Simulation summary

At the r2SCAN meta-GGA level, an O atom (bonded to 2 In, 1 Ga and 1 Zn; 3.56 Å from the defect) at interstitial H (charge -1; as a hydroxyl; nearest metals In at 2.6 Å, Zn at 2.6 Å, Ga at 2.7 Å, In at 2.7 Å and In at 2.7 Å) in InGaZnO4 in the amorphous state (remark: not checked against measurements; a learned potential made the glass; metals trap two of the electrons, and in HSE06 such forms are almost never as stable as charge +1; without the cell's charged background, about 0.2 eV higher per unit of positive charge; with the core hole its sign may differ) shows a ΔEB(O 1s, initial state) with respect to the pristine-film O average of -0.09 eV and an initial-state O 1s core-level binding energy shift relative to the same atom in the defect-free structure of -0.16 eV. According to r²SCAN+rVV10, Y/Ta-codoped ZrO2 in the antipolar Pbca phase, 12.5 cation% Y and 12.5 cation% Ta (zero external stress, random alloy modelled by one Zr24Y4Ta4O64 SQS) has an O effective coordination number of 3.3 and an average bond distance of O to its bonded neighbors of 2.140 Å. At the r²SCAN+rVV10 level, one CO2 molecule in amorphous SiOCN with 11% H (modelled as Si40O40N18C10H14) (at one cell's lowest site, centred 2.66 Å from the nearest atom of the undisturbed glass, closest contact O to H 2.09 Å, at rest) (remark: the glass is a bond-switching model; for the intact gas, which may also react with the glass) shows a q_Bader(molecule) of -0.01 e, a largest bond distance within the molecule of 1.171 Å, a displacement of the most displaced atom of the amorphous host of 0.07 Å and a deformation energy of the glass of 0.02 eV. At the r²SCAN + T-matrix and Boltzmann transport level, interstitial Al in zinc-blende GaAs (space group F-43m) (charge +3, no free-carrier scattering, 1e20 defects/cm³) (remark: this method missed its lab check on dopants that give free carriers; the defect's scattering is probably a little low) shows a κ_lat at 300 K with boundary scattering (L = 20 nm) of 5.04 W/(m·K), a κ_lat at 300 K with boundary scattering (L = 100 nm) of 9.65 W/(m·K) and a κ_lat at 300 K with boundary scattering (L = 1000 nm) of 17.7 W/(m·K). At the B2GP-PLYP-D3(BJ)//ωB97X-D3(BJ) level, the gas-phase dissociative electron attachment e⁻ + AlMe3(OMe2) → AlMe2(OMe2) + CH3⁻ (remark: not checked against measurements) shows a thermochemical reaction threshold ΔE(0 K) of 3.67 eV. At the rev-vdW-DF2 level, CH3Cl_ad → CH3_ad + Cl_ad on TiSi2(021) (C49 phase, Si termination, axes b > c > a) (remark: this method missed its lab check) shows an activation energy from the adsorbed reactant of 0.45 eV and an apparent activation barrier, referenced to the gas-phase reactant of 0.17 eV. At the scalar-relativistic CCSD(T) level, an isolated neutral H–Fe atom pair (lowest-energy state found, zero impact parameter, as a function of c.m. collision energy) (remark: not checked against measurements; less sure, as one determinant describes the pair poorly) shows a distance of closest approach r0 at E = 1 eV of 1.084 Å. At the HSE06 ΔSCF on r²SCAN+rVV10 geometries level, a surface O atom (bonded to Si, and to Si of the adsorbate; 0.4 Å below the adsorbate-free surface's top heavy atom) beside the adsorbed product of the step O-SiH(NMe2)2* + H2O → O-SiH(NMe2)(OH)* + HNMe2 (earlier: SiH(NMe2)3 binds at O-H and loses NMe2 as HNMe2) on amorphous SiO2 with 4.1 OH groups/nm² (adsorbed at a surface density of 0.69 × 10¹⁴ per cm²) (remark: its lab check passed, but had no case like this; one small patch, and a learned potential made the glass; the surface is metastable, as it has a lower form; the product may have lower forms) shows an O 1s binding energy (referenced to the vacuum level of the adsorbate-free surface, calibrated to one measured line) of 537.89 eV and an O 1s BE shift from the substrate signal of -0.28 eV. According to rev-vdW-DF2 with HSE06 band edges, iron at the germanium position in Ge1 Si3 (space group P-4m2, no. 115) (ordered alloy, chemical potentials referenced to the elemental phases) (remark: not checked against measurements) has a defect formation energy with EF halfway between the VBM and CBM of 1.70 eV and a favoured charge state with the Fermi energy at the middle of the band gap of 0.00 e. According to r2SCAN meta-GGA, a Ga atom (neighbours O at 1.81, 1.83 and 1.90 Å; H at 1.59 Å; nearest metal Ga at 3.07 Å; 1.59 Å from the defect) at interstitial H (charge -1; as H on metal; nearest metals Ga at 1.6 Å, In at 2.2 Å, Ga at 3.0 Å, Zn at 3.0 Å and Ga at 3.3 Å) in a-InGaZnO (In:Ga:Zn = 2:3:1) (remark: such values missed their lab check; a learned potential made the glass; usually not the lowest form at this charge; includes a lasting rearrangement of the glass) has a quadrupole interaction constant C_Q of the ⁷¹Ga nucleus of 12.3 MHz and an electric-field-gradient (EFG) asymmetry η of 0.36. At the rev-vdW-DF2 level, Cu_3 cluster on the clean α-MoO3(010) surface (most stable configuration found, no reaction with the surface) (remark: the same calculation in r2SCAN+rVV10 missed its lab check; may include a change of the surface itself) shows a binding energy per atom relative to isolated adatoms (positive = bound) of -0.10 eV, an energy to remove one atom from the cluster as an isolated adatom of -0.45 eV, an energy per metal atom referenced to the bulk phase of the metal of 0.99 eV and an E_bind per atom, free-atom reference (positive = stable) of 2.61 eV. According to DFT-LDA, rutile TiO2 with 2 Ga_Ti and 1 V_O per 8-f.u. cell (most energetically favorable configuration examined, (110) film with 0% biaxial misfit strain, symmetry Cm) (remark: not checked against measurements; for one orientation of the dopants) has a strain energy with respect to the stress-free structure of 0.0 meV per formula unit and a mean biaxial stress (negative if compressive) of 0.0 GPa. According to r²SCAN+rVV10, potassium adatom on free-standing single-layer phosphorene (remark: depends on the cell's size; a carrier spreads over the cell; not checked against measurements) has a binding energy of the free neutral atom to the sheet (positive if bound) of 2.01 eV. According to PBE0-D3(BJ)/SMD//B3LYP-D4, V-O bond breaking by HF(aq) in V2O5 modeled as a VO(OH)2-OVO(OH)2 cluster (3 extra explicit H2O, [etchant] = 1 M, incoming ligand coordinates to the metal first) (remark: this method missed its lab check; the metal has fewer neighbors than in many solids, so may react far more easily than its film; the metal may hold too few waters; ωB97M-V's barriers on metals are below measured ones; forms with a further bridge, which can be much lower, were left out) has an effective activation Gibbs energy at 25 °C (maximum rise above the lowest preceding minimum, reactants included) of 63.4 kJ mol⁻¹ and a common logarithm of the transition-state theory (TST) rate per bond per second in 1 molar etchant at 25 °C of 1.7. According to r²SCAN+rVV10, SiF2 adsorbed on bare α-Al2O3(0001) (coverage 0.73 per nm², intact) (remark: partly dissociated, with a bond stretched by over 18%; at best metastable, as a reacted form is lower in r2SCAN+rVV10) has a shortest F-Al bond length between adsorbate and surface of 1.81 Å, a shortest Si-O bond length between adsorbate and surface of 1.77 Å and a largest change in Si-F bond length on adsorption of 0.291 Å. According to transition-state theory on RPBE with r²SCAN+rVV10's prefactor, an individual Cu adatom on Ru(0001) at +1.5% (tensile) in-plane biaxial strain (remark: not checked against measurements) has a single-path hopping rate in the most favourable direction at 25 °C of 3.2e+10 s⁻¹ and a single-path hopping rate in the most favourable direction at 100 °C of 7.5e+10 s⁻¹. At the HSE06-D3(BJ)//r²SCAN+rVV10 level, the reaction Zn* + 2 F* + 2 H2O(g) → Zn vacancy + Zn(OH)2(g) + 2 HF(g) at a top Zn atom (originally bonded to 4 F and 1 O) on fluorine-passivated wurtzite ZnO(10-10) with 11.9 fluorine atoms per nm² (1.34 nm² slab cell) (remark: r2SCAN+rVV10 missed its lab check on which materials etch; the surface is metastable, as it has a lower form) shows an overall reaction energy per atom removed of 3.20 eV. At the ωB97M-V//ωB97X-D3(BJ) level, gas-phase ligand exchange between HfCl4 and SiH(CH3)3 to form HfHCl3 and SiCl(CH3)3 shows a ratio of the Eckart tunneling-corrected to the uncorrected rate constant for the highest TS at 100 °C of 1, a ratio of the Eckart tunneling-corrected to the uncorrected rate constant for the highest TS at 200 °C of 1, a ratio of the Eckart tunneling-corrected to the uncorrected rate constant for the highest TS at 300 °C of 1 and a ratio of the Eckart tunneling-corrected to the uncorrected rate constant for the highest TS at 400 °C of 1. At the r²SCAN+rVV10 level, gallium-doped Hf0.5Zr0.5O2, monoclinic P21/c polymorph, 6.25% cation-site substitution, 1.56% of O sites vacant as compensation (lattice-matched to the polar phase's (111) plane under -1% biaxial strain, own minimum-energy orientation, cation disorder from a single Hf15Zr15Ga2O63 SQS) (remark: the monoclinic phase is strongly distorted) shows an O effective coordination number of 3.1 and an average bond distance of O to its bonded neighbors of 2.106 Å. According to DFT-LDA, perovskite SrTiO3 with 1 Hf for Ti in 4 formula units ((001) film at +3% biaxial strain, space group P2, pseudocubic axes a ≤ b, single domain at 0 K and fixed strain) (remark: the same calculation in r2SCAN+rVV10 missed its lab check; a very soft mode makes the permittivity uncertain normal to the film; for one orientation of the dopants; the cell is polar, so this may be a frozen ferroelectric's response; its symmetry isn't settled; omits the quantum motion that keeps real SrTiO3 non-polar) has an average static dielectric constant of 90.8, a through-thickness static relative permittivity of 175, an εa(0) of 48.8, a b-axis static dielectric constant of 48.8 and a total (ionic + electronic) dielectric constant in the c direction of 175. According to r²SCAN+rVV10//rev-vdW-DF2, the CCHCHCCCHO* + O* → CCHCHCCCO* + OH* step on the (111) surface of Mo (remark: not checked against measurements) has a surface reaction energy ΔE, each adsorbate in its own cell of 0.29 eV. At the ωB97M-V//ωB97X-D3(BJ) level, the gas-phase addition MoO2Cl2 + BH3 → MoH(O)(BH2O)Cl2 shows a ratio of the Eckart tunneling-corrected to the uncorrected rate constant for the highest TS at 100 °C of 1, a ratio of the Eckart tunneling-corrected to the uncorrected rate constant for the highest TS at 200 °C of 1, a ratio of the Eckart tunneling-corrected to the uncorrected rate constant for the highest TS at 300 °C of 1 and a ratio of the Eckart tunneling-corrected to the uncorrected rate constant for the highest TS at 400 °C of 1. According to RPBE//rev-vdW-DF2, the reaction Ni(EtCp)2(g) + Al(C2H5)3(g) → NiAl(s) + 2 cyclo[C(CHCH3)CHCHCHCH](g) + 3 C2H4(g) + 5/2 H2(g) (remark: this method missed its lab check, putting depositions too far uphill) has a ΔE_rxn (electronic) of 2.10 eV, a ΔG_rxn (200 °C, each gas at 1 bar) of -2.13 eV, a ΔG_rxn (300 °C, each gas at 1 bar) of -2.86 eV and a ΔG_rxn (400 °C, each gas at 1 bar) of -3.59 eV. At the r²SCAN+rVV10 level, a polar Pca2_1 Hf0.5Zr0.5O2(111) slab between the Mo faces of two MoN(0001) electrodes shorted together (6 cation planes thick, ordered alloy, NiAs-type MoN strained to fit the film, abrupt single-domain model, polarization counted from cubic fluorite, at the interface that the polarization points away from) (remark: not checked against measurements; the electrode is strained by up to 5.4%) shows a film–electrode spacing, measured from the outermost cations to the first electrode plane of 2.84 Å, an electrode rumpling (first atomic layer) of 0.23 Å, an area-normalized Bader charge of the adjacent half-electrode of 2.14 e/nm², an average net Bader charge of the outermost O in the film of -1.28 e and a maximum protrusion of film oxygen beyond the film's outermost cations of 1.18 Å. At the r²SCAN+rVV10 level, an SnS-type monolayer of SnS (in a form with no polar shift, on its own relaxed lattice) (remark: not checked against measurements) shows an energy relative to the polar phase of 45.66 meV per 4-atom cell. At the PBE0-D3(BJ)/SMD//B3LYP-D4 with no outer waters level, the conversion of singlet octahedral [GaF4(H2O)2]⁻ to singlet trigonal bipyramidal [GaF4(H2O)]⁻ in aqueous solution (balancing H2O in the liquid state) (remark: not checked against measurements) shows a standard Gibbs energy change at 25 °C of -10.8 kJ mol⁻¹. According to RPBE, Co(0001) with 25% of its top-layer atoms replaced by Ga (remark: the added element's arrangement is assumed) has an E_vac − EF of 4.53 eV. At the HSE06 on r²SCAN+rVV10 geometries level, In_Al at the 180° (21-30) domain wall in wurtzite AlN (IDB* inversion domain boundary, kinks every 2½ unit cells, wall step by motion of these kinks, defect charge 0, 1 defect per 82 Å² of wall) (remark: not checked against measurements) shows a migration barrier for the domain-wall step through the defect, easier direction of 0.963 eV, a migration barrier for the domain-wall step through the defect, harder direction of 0.975 eV, an overall barrier to wall passage through the defect, lower-barrier direction of 1.260 eV, a ΔE_barrier for the DW to pass the defect, overall, harder direction of 1.269 eV and an activation energy for motion of an equal area of pristine domain wall of 1.011 eV. At the B3LYP-D4/C-PCM level, the first intermediate in the aqueous cleavage of the Si-C bond of SiF3-CH3 (a cluster model of a low-k organosilicate) by F⁻ (4 further explicit waters, etchant at 1 mol/L, associative path; at this point: adduct) shows a r(Si–C_leaving) of 1.860 Å. According to rev-vdW-DF2, gaseous Zr(C5H5)2(CH6B)2 (CH6B has SMILES [BH3-]C) (from the crystal with space group Pna21, 4 formula units per primitive cell) has a μ of 4.93 D, a Zr-C bond length (avg.) of 2.529 Å and a Zr-B bond length (avg.) of 2.580 Å. At the harmonic transition-state theory on optB88-vdW//rev-vdW-DF2 level, the reaction CH3N(C)CH2* → CH3NC* + CH2* on Ir(111) (remark: the same calculation in rev-vdW-DF2 missed its lab check on barriers; the barrier may be too low, as DFT didn't follow the whole path) shows a log10 of the forward rate constant in s⁻¹ at 200 °C of 6.4, a log10 of the forward rate constant in s⁻¹ at 300 °C of 7.7, a log10 of the forward rate constant in s⁻¹ at 400 °C of 8.7 and a lg(k_rev/s⁻¹) at 300 °C, site-normalised, unit coverages of 4.0. According to HSE06 ΔSCF on r²SCAN+rVV10 geometries, a Cl atom (in Cl4Si2; bonded to Si, and to Hf of the surface; one of 2 alike) of reacted Si2Cl6 (split into Cl4Si2 (on Hf and O) and 2 × Cl (on Hf)) on clean monoclinic HfO2(-111) surface (adsorbed at a surface density of 0.76 × 10¹⁴ per cm²) (remark: not checked against measurements; other products may be lower) has a Cl 2p3/2 core-level shift with respect to Si-bound Cl in gaseous Si2Cl6 of -0.66 eV.